DFT results

tetragonal Hf-Rh-Zn compound Hf4RhZn in P4/mmm was studied in optB86b-vdW, where its E_f equals -0.42 eV/atom.

hexagonal magnesium mercury oxide Mg3HgO4 in P-6m2 was studied in AM05, where its E_f equals -2.09 eV/atom.

Within PBEsol, tetragonal Ca-Ag-La compound Ca2Ag3La in P4/mmm is found to have an E_f of -0.27 eV/atom.

Within PET-OMAD-S (machine-learned potential), rhombohedral Al4P3As in R-3m is found to have an E_f of -0.34 eV/atom.

Within r²SCAN, orthorhombic magnesium tin oxide MgSnO3 in Cmcm is found to have an E_f of -2.16 eV/atom.

tetragonal Ti-V-Pd compound Ti4VPd3 in P4/mmm was studied in r2SCAN-L, where its E_f equals -0.36 eV/atom.

Within rev-vdW-DF2, tetragonal Ag2ZnGeSe4 in I-42m is found to have an E_f of -0.26 eV/atom.

Within r²SCAN, monoclinic Ta-W-Ru compound Ta2W2Ru in C2/m is found to have an E_f of -0.08 eV/atom.

Within PBEsol, Nb3V2Ge in Cmmm is found to have an E_f of -0.14 eV/atom.

hexagonal Ba-Sr-Zn compound BaSrZn4 in P6/mmm was studied in WC (remark: doubtful: it includes the strain energy of another functional's geometry), where its E_f equals -0.19 eV/atom.

Within r²SCAN, CrCo3 in Pm-3m is found to have an E_f of 0.32 eV/atom.

Within HSE06, tetragonal indium gold phosphide In3AuP4 in I-42m is found to have an E_f of -0.04 eV/atom.

Within r²SCAN, orthorhombic SnHf2SiO8 in Cmmm is found to have an E_f of -3.06 eV/atom.

orthorhombic Zr-Zn-Ga compound Zr2Zn3Ga in Pmm2 was studied in optB88-vdW (remark: doubtful: it includes the strain energy of another functional's geometry), where its E_f equals -0.39 eV/atom.

tetragonal Cs2TaOBr4Cl in I4mm was studied in r²SCAN, where its E_f equals -1.98 eV/atom.

Within PBEsol, orthorhombic strontium platinum oxide SrPtO3 in Imma is found to have an E_f of -1.54 eV/atom.

tetragonal rubidium indium hydride Rb2InH5 in I4mm was studied in HSE06, where its E_f equals -0.07 eV/atom.

orthorhombic lutetium cobalt boride LuCo2B2 in Fddd was studied in r2SCAN+rVV10 (remark: doubtful: it includes the strain energy of another functional's geometry), where its E_f equals -0.49 eV/atom.

tetragonal indium gallium aluminum phosphide InGaAl2P4 in I-4 was studied in PET-MAD-S 1.6 (machine-learned potential), where its E_f equals -0.58 eV/atom.

Within HSE06, triclinic tantalum hafnium niobium carbide Ta2HfNbC2 in P-1 is found to have an E_f of -0.73 eV/atom.

YLuCuO2 in I4mm was studied in HSE06, where its E_f equals -2.43 eV/atom.

Within LDA, Al2Ga3P4Sb in R3m is found to have an E_f of -0.41 eV/atom.

Within AM05, CoRh2Ni in I-4m2 (remark: doubtful: it includes the strain energy of another functional's geometry) is found to have an E_f of 0.09 eV/atom.

monoclinic indium aluminum arsenide In2AlAs3 in Cm was studied in LDA, where its E_f equals -0.08 eV/atom.

Within HSE06, monoclinic Ta-Nb-W-Mo compound TaNbWMo3 in Pm (remark: doubtful: it includes the strain energy of another functional's geometry) is found to have an E_f of -0.15 eV/atom.

cubic Nb-Cr-Ru compound Nb2CrRu in Fm-3m was studied in HSE06 (remark: doubtful: it includes the strain energy of another functional's geometry), where its E_f equals -0.09 eV/atom.

orthorhombic SrCu3S2O2 in Amm2 was studied in TM (remark: doubtful: it includes the strain energy of another functional's geometry), where its E_f equals -0.71 eV/atom.

monoclinic CsRbLi2ZrSe4 in P2 was studied in r2SCAN+D3(BJ), where its E_f equals -1.53 eV/atom.

Within TPSS, HgCd4Se2Te3 in R3m (remark: doubtful: it includes the strain energy of another functional's geometry) is found to have an E_f of -0.40 eV/atom.

Within TM, LaAlGa2O6 in R-3 is found to have an E_f of -2.63 eV/atom.

Within r²SCAN, orthorhombic Mg5SSe4 in Immm is found to have an E_f of -1.50 eV/atom.

rhombohedral radium aluminum hydride RaAl2H6 in R3m was studied in N12 (remark: doubtful: it includes the strain energy of another functional's geometry), where its E_f equals 0.13 eV/atom.